First-principles data

α-Ga2O3, As replacing O, defects of charge -1 at 1 × 10²⁰ cm⁻³, no scattering by free electrons or holes / PBEsol (partly with r²SCAN force constants) + T-matrix and Boltzmann transport (remark: the same calculation in r2SCAN missed its lab check on dopants that give free carriers; the defect's scattering is probably a little low) / mean defect-induced phonon scattering rate at 1.5 THz 28 ns⁻¹ / mean defect-induced phonon scattering rate at 2 THz 170 ns⁻¹ / mean defect-induced phonon scattering rate at 3 THz 190 ns⁻¹ / mean defect-induced phonon scattering rate at 4 THz 130 ns⁻¹ / mean defect-induced phonon scattering rate at 6 THz 140 ns⁻¹ / mean defect-induced phonon scattering rate at 8 THz 180 ns⁻¹